Within r2SCAN+rVV10, SnMoN2 (space group P-6m2) is found to have a net moment of 0.00 μB per atom.
Within r2SCAN, BiNbO4 (space group P3121) is found to have a calculated band gap of 3.85 eV. Measurements on BiNbO4 (phase not stated) find a band gap of 2.6 eV.